## ReFeP [Pnma, No. 62], (0 1 0) surface plane, 3.7 Å slab
TM results
net moment: 0.84 μB per atom

## EuCrO4 [I41/amd]
TASK results
net moment: 1.17 μB per atom

## MnAl [Pm-3m], (110) surface, 14.4 Å film
r2SCAN results
net moment: 1.69 μB per atom

## FeCo₄Ni₇ [P1̄, No. 2], (0 0 1) surface plane, 12.0 Å slab
HSE03 results
net moment: 1.42 μB per atom

## Fe₂PtNi [R3̄m, No. 166], (112̄0) surface plane, 6.5 Å slab
HSE12s results
net moment: 2.04 μB per atom

## LaGdCd₆ [P6̄m2, No. 187]
r2SCAN results
net moment: 0.93 μB per atom

## Cd₂CuP₂O₈ [P1̄, No. 2], (0 0 1) surface plane, 19.5 Å slab
HISS results
net moment: 0.08 μB per atom

## Tb₂Mo₃Si₄ [P2₁/c, No. 14], (0 1 0) surface plane, 3.4 Å slab
r2SCAN results
net moment: 1.40 μB per atom

## Mg₃La₂Co₂ [C2/m, No. 12], (1 0 0) surface plane, 5.0 Å slab
PBEsol results
net moment: 0.00 μB per atom

## Zr₃Se, slab model of the (110) surface, approximately 8 Å thick, with Ti on the outermost Zr sites
r2SCAN results
net moment: 0.48 μB per atom

## NiC₂N₂SeS [Cm, No. 8]
r²SCAN+rVV10 results
net moment: 0.29 μB per atom

## Co₂Ag₂Cu [C2/m, No. 12], (0 0 1) surface plane, 5.5 Å slab
r2SCAN results
net moment: 0.80 μB per atom

## Ca2CuFeO3S, (100) film, about 8 Å thick
PBEsol results
net moment: 0.54 μB per atom

## Ta₂Nb₃Fe [Cm, No. 8]
r²SCAN+rVV10 results
net moment: 0.08 μB per atom

## FeTi2Si2 [P4/mbm], (100) surface, 9.0 Å film
r2SCAN results
remark: doubtful
net moment: 0.28 μB per atom

## CrRh₃, slab model of the (100) surface, ca. 8 Å thick
MS1 results
net moment: 0.56 μB per atom

## CsMnInCl₆ [P312, No. 149]
r²SCAN+rVV10 results
net moment: 0.56 μB per atom

## CoFe [Pm3̄m, No. 221], (1 1 0) surface plane, 4.0 Å slab
TM results
net moment: 2.27 μB per atom

## V₅Se₂S₂ [C2/m, No. 12], (0 0 1) surface plane, 6.4 Å slab
PBEsol results
net moment: 0.24 μB per atom

## FeCo₄, slab model of the (0001) surface, ~8 Å slab cut parallel to {111} of the cubic parent structure, with Ni occupying the outermost Co sites
PBEsol results
net moment: 1.61 μB per atom

## RbCrI₃ [C2/m, No. 12]
r²SCAN+rVV10 results
net moment: 0.80 μB per atom

## FeNi₂ [I4/mmm, No. 139], (1 1 0) surface plane, 5.2 Å slab
PBEsol results
net moment: 1.41 μB per atom

## CsCo₂P₂ [I4/mmm, No. 139], (1 0 1) surface plane, 14.1 Å slab
LDA results
net moment: 0.00 μB per atom

## Pb₂FeBiO₆ [C2/m, No. 12], (0 1 0) surface plane, 5.7 Å slab
PBEsol results
remark: not the ground state
net moment: 0.30 μB per atom